We ran r2SCAN+rVV10 on a shorted capacitor of tetragonal (P4mm) BaTiO3 (001) on SrO-ended SrRuO3(001) and under TiN(001) (17 cation planes thick, ending in TiO2, cubic perovskite SrRuO3 and rock-salt TiN strained to fit the film, abrupt single-domain model, polarized away from the top interface, at the interface that the polarization points away from) (remark: not checked against measurements; the top electrode is strained by up to 6.1%) and found that its surface density of atomic contacts between the film's titanium and the electrode's titanium is 25.4 per nm², its min. Ti–Ti contact length, film to electrode is 2.91 Å and its mean interatomic distance for film–electrode Ti···Ti contacts is 2.95 Å.